In experiments on MnAl (τ, P4/mmm), the ordered moment is 1.94 μB (for Mn). According to r2SCAN meta-GGA, L10 MnAl has an electronic DOS in a window of about ±0.4 eV centered on the Fermi energy of 0.522 states/eV per atom, a spin polarization near the Fermi level of -40.68 % and a highest spin moment of any atom of 2.791 μB.